First-principles data

* stishovite (silica) (space group P4_2/mnm, #136), pressurized to 6 GPa: BKS (force field) ΔH relative to I4/mmm -523.3 meV/atom
* tetragonal Al2Cu (space group I4/mcm, #140), pressurized to 9 GPa: revTPSS (remark: doubtful: it includes the strain energy of another functional's geometry) ΔH relative to I4/mmm -53.65 meV/atom